Simulation summary

CdFeO3 in R3 / DFT-r2SCAN / largest atomic moment: 3.75 μB / magnetisation: 0.21 T / lead of parallel spins over the best other order: -49 meV per magnetic atom